DFT results

crystal	space group	system	functional	remark	result
gaseous IrOBr3⁻	-	doublet, anion of: tribromooxoiridium	ωB97X-D3(BJ)	-	Ir-O distance 1.699 Å; shortest Ir-Br distance (center to ligand) 2.404 Å; longest Ir-Br distance (center to ligand) 2.459 Å; smallest Br-Ir-Br angle 91 degrees; largest Br-Ir-Br angle 160 degrees; smallest Br-Ir-O angle 96 degrees
monoclinic ZrO$_{2}$	-	sulfur-on-oxygen substitution, O site type: 3 × Zr at mean 2.09 Å, spin polarization 0 μB at q = +2 and 1 μB at q = +1	HSE06 hybrid DFT	it has rearranged away from the named sites; one charge is never the lowest (negative U)	transition level above valence band (+2/+1) 2.74 eV; transition level below conduction band (+2/+1) 2.55 eV
amorphous InGaZnO4 (cooled at 3 K/ps)	-	In atom (bonded to 6 O; 2.64 Å from the defect) at interstitial H (charge +1; as a hydroxyl; nearest metals Zn at 2.4 Å, Zn at 2.4 Å, In at 2.6 Å, Zn at 2.7 Å and In at 2.9 Å)	r2SCAN meta-GGA	such values missed their lab check, which had only other elements; a learned potential made the glass	quadrupole coupling C_Q of ¹¹⁵In -162 MHz; field-gradient asymmetry η 0.83
Cu on the Si site at the coincidence interface between tetragonal MoSi$_{2}$(110) and Ti-terminated TiN(111)	-	one solute atom per 0.71 nm², with TiN strained 0.9% and 0.6% to fit a 4:9 surface-cell match at 0.1° rotation	RPBE	not checked against measurements; an idealized interface, with no sites tried inside the TiN	segregation energy from a substitutional site in bulk MoSi2 (negative if bound) (most stable site) -0.59 eV
surface reaction CH$_{2}$C(ads) → CH$_{2}$(ads) + C(ads) on the Si/Ti-terminated (131) face of C54-TiSi$_{2}$ (lattice parameters a < b < c)	-	-	RPBE//rev-vdW-DF2	-	activation barrier from the adsorbed reactant 1.76 eV
hydroxylated wurtzite ZnO(0001) (5.6 bridging OH/nm²)	-	Ga atom (in C4H10Ga; bonded to 2 C, and to 2 O of the surface) of the adsorbed product of the step O-H* + GaEt3 → O-GaEt2* + C2H6, 0.92 nm⁻² coverage	r2SCAN ΔSCF on r2SCAN+rVV10 geometries	its lab check passed, but had no case like this; the slab has an unscreened polarization field; the slab's own field lowers the top's lines by roughly 0.2 eV against the substrate's; its calibration, in a metal, may not carry over; the product may have lower forms	core-level Ga 2p3/2 binding energy (from the vacuum level of the adsorbate-free surface, calibrated to one measured line) 1119.60 eV
bulk InF3	R-3c	etch reaction InF3(s) + CH3OH(g) → InF2(OCH3)(g) + HF(g)	r2SCAN+rVV10	-	overall reaction energy per atom removed 3.96 eV
a-Ga$_{2}$O$_{3}$	-	O atom (neighbours Ga at 1.92 Å (which has 4 O), Ga at 1.99 Å (5 O), Ga at 2.02 Å (5 O); 2.51 Å from the defect) at interstitial H (charge -1; as H on metal; nearest metals Ga at 1.7 Å, Ga at 1.8 Å, Ga at 2.6 Å, Ga at 3.2 Å and Ga at 3.4 Å)	r2SCAN meta-GGA	such values missed their lab check; a learned potential made the glass; usually not the lowest form at this charge	quadrupole coupling C_Q of ¹⁷O -3.32 MHz; field-gradient asymmetry η 0.78